Crystal	Symmetry	Case	Method	Remark	Result
Sc4MoN4	I4/m	-	r²SCAN	-	volumetric mass density 5.01 g/cm³; formation energy with respect to competing phases 257 meV atom⁻¹; cohesive energy (E_coh) 6.22 eV per atom; D(E_F) 0.33 per eV per atom
GaIrAg2	P2/m	spin-unpolarized	r²SCAN	-	ΔE_f -0.16 eV per atom
Ni6Ga3GeAs2	Pmn21	(001) surface, no spin	r²SCAN	-	surface energy 1.47 J/m2
Mn3MoAs3	C2/m	-	r2SCAN+rVV10	the magnetic order is undecided	largest local moment 3.82 Bohr magnetons; magnetisation μ_0M 0.04 T; spin polarization ratio at the Fermi energy (absolute value) 6 %; energy gain of the FM state over the most stable alternative spin configuration -80 meV per magnetic atom